Simulation summary

BiYLa in I4/mmm, lanthanum-site zirconium (Zr_La), 1/10 substitution; DFT-LDA; electronic density of states near the Fermi level (within about 0.4 eV): 0.968 states/eV per atom
AuRhZr(100) in I4mm, 8.5 Å thick film; MGGAC; E_vac − EF: 3.9 eV
AgCa₅(110) in P4/mmm, 5.3 Å thick film; HISS; calculated VBM–CBM gap: 0.0 eV
MoYN₃ in P2₁/m; GGA-PBEsol (remark: doubtful); hole effective mass mh* harmonically averaged over directions: 0.718 m₀